First-principles data

With r²SCAN, we obtain for one impact of a neutral 35 eV Ar atom on uncovered Ru(0001) substrate (normally incident on a substrate at 0 K, aimed 0.1 Å off the outermost ruthenium atom, along a line 0.10 Å from top-layer ruthenium and 1.48 Å from ruthenium 2.0 Å beneath the top) (remark: not checked against measurements; not converged with the k-mesh; one trajectory, not a mean) a total-energy difference, final state (relaxed slab, departed species at rest) minus initial state (undisturbed slab, free projectile) of 2.83 eV.

Calculations on the etch step (*Ge)3GeBr + H2O(g) → (*Ge)2GeBr(OH) + *GeH (H2O breaking the Ge-Ge back bond) on Ge(111) terminated with one Br per outermost Ge atom (in-plane supercell area: 1.25 nm2) with transition-state theory on r²SCAN+rVV10 (remark: this method missed its lab check on barriers) yield a log10(rate/s⁻¹) per free site, from the gas at 1 Torr and 25 °C of -38.1, a log10(rate/s⁻¹) per free site, from the gas at 1 Torr and 250 °C of -20.8, a log10(rate/s⁻¹) per free site, from the gas at 1 Torr and 600 °C of -11.5 and a log10 of the rate constant (s⁻¹) from the adsorbed state at 25 °C of -31.9.

With r²SCAN+rVV10//rev-vdW-DF2, we obtain for COOH adsorbed on Mo(321) precovered with 10.8 F per nm² (1.11 nm² cell) (remark: the same calculation in rev-vdW-DF2 missed its lab check on clean surfaces; the layer rearranges into a higher form than its reference, and a lower one may exist) an energy of formation from H2O(g), CH4(g) and H2(g) of 1.68 eV and a change in adsorbate binding energy from the clean surface (positive = weakened, negative = strengthened) of 1.27 eV.

With harmonic transition-state theory on rev-vdW-DF2, we obtain for the reaction Al(CH3CH(CH2)CH3)3* → Al(CH3CH(CH2)CH3)2* + CH3CH(CH2)CH3* on Al-terminated θ-CuAl2(001) precovered with 1.6 hfac per nm² (1.83 nm² cell, hfac: hexafluoroacetylacetonate) (remark: this method missed its lab check on clean surfaces' barriers; the barrier may be far too high, as the top wasn't joined to the reactant; no saddle, as the path falls straight to the products; may be too fast, as any rise to the separated fragments isn't counted) a log10 of the reactive uptake coefficient at 300 °C, excluding site blocking by the layer of -6.0.

With r²SCAN+rVV10, we obtain for the etch step (*GeH)(*Si)2Si(OH) + H2O(g) + H2O(g) → (*GeH)(*Si)Si(OH)2 + *SiH + H2O(g) (H2O breaking the Si-Si back bond, with a second H2O as the proton's relay) on H-covered Si0.5Ge0.5(100) surface (2×1, 1 H on each dimer atom) (Si site with initial bond lengths Si–O 1.66 Å, Si–Si 2.35 and 2.36 Å, Si–Ge 2.47 Å, cleavage of the 2.36 Å bond, 1.22 nm² surface cell) (remark: one random arrangement of the alloy) a final-state length of the newly formed Si–O bond of 1.65 Å and a final-state length of the newly formed Si–H bond of 1.49 Å.

With rev-vdW-DF2, we obtain for the reaction H2O2* → 2 OH* on Ir(111) precovered with 1.9 hfac per nm² (1.61 nm² cell, hfac: hexafluoroacetylacetonate) (remark: this method missed its lab check on clean surfaces' barriers; an adsorbed state may be short-lived; the saddle has no imaginary mode on a rigid slab; the saddle is mainly another motion than the bond's breaking) an intrinsic activation energy of the surface step, from the adsorbed reactant of 0.01 eV.

With RPBE on r²SCAN geometries, we obtain for Cd impurity in VN (vanadium mononitride) [P-6m2] (rich limits from the elemental reference phases or the onset of spontaneous vacancy formation, neglecting secondary compound phases) (remark: not checked against measurements; a structure wasn't relaxed in its final electronic state) an equilibrium interstitial diffusion activation energy Q in the V-rich limit, measured from its lowest-energy site of 9.96 eV and an equilibrium interstitial diffusion activation energy Q in the N-rich limit, measured from its lowest-energy site of 11.90 eV.

With HISS, we obtain for a vacancy of Zn in zinc-blende ZnSe [F-43m] (net spin 0 μB at charge 0 and 1 μB at charge -1, in a metastable form at charge -1) (remark: from an extrapolated curve; such values missed their lab check) a Franck–Condon shift d_FC in charge state 0, from the geometry of charge state -1 of 1.41 eV.

Calculations on antipolar orthorhombic (Pbca) Hf0.5Zr0.5O2 with Y on 12.5% of the cation sites and compensating vacancies on 3.12% of the O sites (clamped to the polar phase's (111) plane at +2% biaxial strain, in its own lowest orientation, one quasi-random Hf14Zr14Y4O62 cell) with r²SCAN (remark: not checked against measurements) yield a shortest lattice parameter of the pseudocubic cell of 5.123 Å, an intermediate pseudocubic lattice constant of 5.180 Å and a largest pseudocubic lattice parameter of 5.285 Å.

Calculations on terbium-doped HfO2 in the polar Pca2_1 phase, Tb on 12.5% of cation sites with compensating V_O on 3.12% of O sites (zero stress, single Hf28Tb4O62 SQS, lowest-energy unconstrained switching path found, 32 f.u. reversed) with GGA-PBEsol (remark: not checked against measurements; its saddle is one of uniform reversal) yield a polarization reversal barrier of 35.6 meV per formula unit.

With r²SCAN, we obtain for PtSi [Pnma] (MnP-type structure, axes b < a < c) (remark: in r2SCAN the structure is unstable, or nearly so, even before it's strained) an a-axis lattice constant of 5.612 Å, a lattice parameter b of 3.610 Å and a lattice parameter c of 5.952 Å. Experiment gives it a = 5.93 Å (oP8, on the paper's own axes).

With HSE06, we obtain for oxygen vacancy near the a-La2O3/a-HfO2 interface (interface 2, depth 0.4 Å into a-HfO2, CN(Hf) = 3, CN(La) = 1) (remark: one site in one model; this method missed its lab check) a Fermi-contact term A_iso for Hf-177, atom of highest spin density, q = -1 of 20.2 MHz.

With ωB97M-V//r²SCAN+rVV10, we obtain for the ligand transfer F* + HCOOH → HCOO* + HF, which hands HCOO to a top Al atom (originally bonded to 2 O and 2 F) on amorphous Al2O3 with 7.2 F per nm² (1.11 nm² cell) (remark: r2SCAN+rVV10 missed its lab check on barriers; no saddle was found; one patch of a glass that a learned potential made; the barrier may be largely the molecule's release from another site; the ligand ends on another atom; the surface is metastable, as it has a lower form) an activation energy from the adsorbed state of 1.08 eV.

Calculations on Ti on Mg's site in MgO [Fm-3m] (charge +1, spin 1/2, about D4h symmetry, nucleus: Mg with 6 O at 2.08 to 2.13 Å, 3.0 Å from the atom with the most spin, mean of 4 alike) with DD-PBE0 on HSE06 geometries yield a ²⁵Mg NQCC of -0.86 MHz and a spin density integrated over the atom's Voronoi cell of 0.002 electrons.

With harmonic transition-state theory on rev-vdW-DF2, we obtain for SiH3Cl* → SiH2Cl* + H* on Ni-precovered Ni/Si-terminated NiSi(111) (7.8 Ni/nm²) (periodic surface cell of 1.16 square nanometres) (remark: this method missed its lab check on clean surfaces' barriers; an adsorbed state may be short-lived; the saddle is mainly another motion than the bond's breaking) a log10(k_rev/s⁻¹) at 300 °C, per site at unit coverages of 4.6.

With HSE06 on r²SCAN geometries, we obtain for interstitially incorporated Ni in amorphous LaAlO3 (charge state q = -1, electron chemical potential at midgap, average over the cells' most stable sites) (remark: not checked against measurements; a learned potential made the glass; charge or spin leaves the guest in some cells) a solution energy referenced to the isolated Ni atom of 0.07 eV.